DFT results

At the rVV10 level, Se<sub>Ge</sub> in orthorhombic CuGeO<sub>3</sub> [Pmma] (x_Se = 12.5%) (remark: not the ground state) shows a calculated occupied-unoccupied gap of 0.000 eV.
According to SOGGA, S substituting for P (site 6 of 6) in In7P6As [R3m] (5.56% S) has a calculated occupied-unoccupied gap of 0.000 eV.
At the r2SCAN level, Cu<sub>Si</sub> in B20 CoSi [P2<sub>1</sub>3] (1 in every 16 substituted) (remark: doubtful: the moment doesn't fit the electron count, so bands are partly filled on this k-mesh) shows a calculated occupied-unoccupied gap of 0.000 eV.
At the HISS level, neutral V<sub>Te</sub> (site 1 of 6) in Hg<sub>7</sub>SeTe<sub>6</sub> [Cm] (42-site supercell) shows a calculated occupied-unoccupied gap of 0.183 eV.
At the HSE06+D3(BJ) level, Nb substituting for Zr (next to 6 S) in Zr2Sn3S7Se3 [P1] (1 in 4) shows a calculated occupied-unoccupied gap of 0.796 eV, a total spin magnetic moment of the cell of 1 Bohr magnetons and a largest local spin magnetic moment μ<sub>spin</sub> of 0.524 Bohr magnetons.
At the CAM-B3LYP level, Cd<sub>Cu</sub> in Cu<sub>2</sub>SiS<sub>3</sub> [Cmc2<sub>1</sub>] (1 in every 12 substituted) shows a calculated occupied-unoccupied gap of 3.714 eV, a total spin magnetic moment of the cell of 1 Bohr magnetons and a largest local spin magnetic moment μ<sub>spin</sub> of 0.204 Bohr magnetons.
According to optB86b-vdW, chalcopyrite AgInSe<sub>2</sub> [I-42d] has a calculated occupied-unoccupied gap of 0.084 eV.
At the r2SCAN level, Ga4Al3P3Sb4 [R3m] shows a calculated occupied-unoccupied gap of 0.000 eV.
At the PBEsol level, Pb substituting for Sb (8-fold site) in YbMnSb2 [P4/nmm] (1 in 16) (remark: 4f levels left out) shows a calculated occupied-unoccupied gap of 0.000 eV.
According to PBEsol, neutral Sn<sub>Se</sub> in TiSn<sub>3</sub>S<sub>6</sub>Se<sub>2</sub> [C2] (24-site supercell) has a calculated occupied-unoccupied gap of 0.000 eV.
At the PBEsol level, La<sub>Y</sub> in yttrium gold oxide YAuO [P4/nmm] (1 in every 8 substituted) shows a calculated occupied-unoccupied gap of 0.000 eV.
At the HSE06 level, C<sub>N</sub> (site 1 of 6) in scandium indium aluminum nitride Sc<sub>4</sub>InAlN<sub>6</sub> [P3m1] (1 in every 24 substituted) shows a calculated occupied-unoccupied gap of 0.000 eV.
At the HSE06 level, Ta<sub>Zr</sub> in a sheet of hafnium zirconium tin selenide HfZrSnSe<sub>6</sub> (1 in every 4 substituted) shows a calculated occupied-unoccupied gap of 0.000 eV.
At the r2SCAN+D3(BJ) level, Al substituting for In in InGeTe [R-3m] (1 in 8) shows a calculated occupied-unoccupied gap of 0.000 eV.
At the r2SCAN level, Zn<sub>Ge</sub> (site 2 of 2) in Co<sub>2</sub>GeSi [R3] (1 in every 8 substituted) (remark: doubtful: the moment doesn't fit the electron count, so bands are partly filled on this k-mesh) shows a calculated occupied-unoccupied gap of 0.000 eV.
At the HSE06 level, Pd<sub>Bi</sub> (site 2 of 2) in strontium bismuth oxide SrBi<sub>2</sub>O<sub>4</sub> [C2/m] (1 in every 8 substituted) shows a calculated occupied-unoccupied gap of 1.739 eV, a total spin magnetic moment of the cell of 1 Bohr magnetons and a largest local spin magnetic moment μ<sub>spin</sub> of 0.413 Bohr magnetons.